Crystal & Case & Theory & Remark & Relative free energy of the product complex (PC) at 25 °C, with the sum of the isolated reactants set to zero [kJ/mol] \\
\hline
reaction of the F⁻ anion with Zr(OH)F2–OZr(OH)3 (model compound for ZrO2) that cleaves the Zr–O linkage in water & 3 further explicit waters, etchant at 1 mol/L, a path on which the metal first binds the new group & ωB97M-V/SMD//B3LYP-D4 & this method missed its lab check; includes the metal's uptake of water; the metal may hold too few waters; forms with a further bridge, which can be much lower, were left out & -90.1 \\
water-only wet step that hydrolyses the Si-O bond of SiF3-OSi(CH3)3 (silylated oxide or low-k film cluster model) & 3 further explicit waters, in pure water, associative path & r²SCAN-D4/SMD//B3LYP-D4 & this method missed its lab check & 17.1 \\
aqueous cleavage of the Si-O bond of Si(OCH3)2(CH2OC(O)(CH2CH2CH3))-OCH3 by acid hydrolysis with H3O⁺ & 3 further explicit waters, etchant at 1 mol/L, associative path & r²SCAN-D4/SMD//B3LYP-D4 & this method missed its lab check; probably too high, as the hydronium must stay beside the bond & 13.4 \\
the aqueous cleavage of the Si-O bond of Si(OH)F2-OSiH3 (a cluster model of SiO2) by acid hydrolysis with H3O⁺ & 4 further explicit waters, etchant at 1 mol/L, associative path & ωB97M-V/C-PCM//B3LYP-D4 & this method missed its lab check; probably too high, as the hydronium must stay beside the bond & 52.0 \\
aqueous Si(OH)3-OSiH3 + H3PO4 reaction (Si–O cleavage, SiO2 cluster model) & 1 further explicit water, etchant at 1 mol/L, associative path & PBE0-D3(BJ)/SMD//B3LYP-D4 & this method missed its lab check & 22.5 \\
breaking of the Sn-O bond in a cluster model of SnO2, SnF3-OSn(OH)3, on reaction with HF2⁻ in the aqueous phase & 3 further explicit waters, etchant at 1 mol/L, a path on which the metal first binds the new group & ωB97M-V/C-PCM//B3LYP-D4 & this method missed its lab check; includes the metal's uptake of water; the metal may hold too few waters; forms with a further bridge, which can be much lower, were left out & -222.1 \\
oxidative attack of H2SO5 on the Ge–Si bond of the GeH(OH)2–SiH3 cluster model of SiGe in water & 3 further explicit waters, etchant at 1 mol/L, its parts already together, multistep oxidation & ωB97M-V/C-PCM//B3LYP-D4 & this method missed its lab check & -453.4 \\
the aqueous cleavage of the Ge-O bond of Ge(OH)F2-OSiH3 (a cluster model of SiGe's oxide) by HF with H3O⁺ & 3 further explicit waters, etchant at 1 mol/L, its parts already together, associative path & r²SCAN-D4/SMD//B3LYP-D4 & this method missed its lab check & -24.6 \\
wet-chemical oxidation of the Si-Ge bond of the SiGe model cluster SiH2(OH)-GeH3 by AcOOH with HF in water & 3 further explicit waters, etchant at 1 mol/L, its parts already together, multistep oxidation & PBE0-D3(BJ)/SMD//B3LYP-D4 & this method missed its lab check & -432.8 \\
the aqueous cleavage of the In-P bond of In(OH)2(H2O)-PH2 (a cluster model of InP) by HF & 2 further explicit waters, etchant at 1 mol/L, a path on which the metal first binds the new group & LC-ωPBE-D3(BJ)/SMD//B3LYP-D4 & this method missed its lab check; includes the metal's uptake of water; the metal may hold too few waters & 5.8 \\
H3PO4-induced Ti–O bond scission in TiF3-OSi(OH)3 (a cluster representing titanium silicate) in water & 3 further explicit waters, etchant at 1 mol/L, a path on which the metal first binds the new group & LC-ωPBE-D3(BJ)/SMD//B3LYP-D4 & this method missed its lab check; includes the metal's uptake of water; the metal may hold too few waters; forms with a further bridge, which can be much lower, were left out & -36.7 \\
Si-Si bond cleavage in Si(SiH3)(OH)2-SiH3 (a cluster model of silicon) by F⁻ in aqueous solution & 2 further explicit waters, etchant at 1 mol/L, associative path & PBE0-D3(BJ)/SMD//B3LYP-D4 & this method missed its lab check & -73.2 \\
breaking of the Ge-O bond in a cluster model of SiGe oxide, Ge(OH)3-OSiH3, on reaction with H3PO4 in the aqueous phase & 6 further explicit waters, etchant at 1 mol/L, associative path & ωB97M-V/C-PCM//B3LYP-D4 & this method missed its lab check & 51.4 \\
breaking of the Si-N bond in a cluster model of SiCN, Si(CH3)(NH2)2-NHSiH3, on reaction with H2PO4⁻ in the aqueous phase & 3 further explicit waters, etchant at 1 mol/L, associative path & ωB97M-V/SMD//B3LYP-D4 & this method missed its lab check & -56.4 \\
aqueous oxidation of the Ge-Si bond of Ge(OH)-Si at a corner of a ten-atom cage cut from silicon and capped with H, as on a (111) face, with Si elsewhere (a cluster model of SiGe) by H2O2 & 3 further explicit waters, etchant at 1 mol/L, multistep oxidation & LC-ωPBE-D3(BJ)/SMD//B3LYP-D4 & this method missed its lab check & -400.2 \\
water attack on the Si-P bond of the Si(OH)3-PH2 cluster (a model of phosphorus-doped silicon) in aqueous media, with cleavage of that bond & 3 further explicit waters, in pure water, associative path & ωB97M-V/SMD//B3LYP-D4 & this method missed its lab check & -72.0 \\